First-principles data

r2SCAN+rVV10 predicts that Be and Zr co-doped wurtzite AlN (4.17% and 4.17% of cation sites, respectively) (fully relaxed, single Al$_{44}$Be$_{2}$Zr$_{2}$N$_{48}$ SQS) (remark: this method missed its lab check) has an electromechanical coupling kt² of 8.1 %.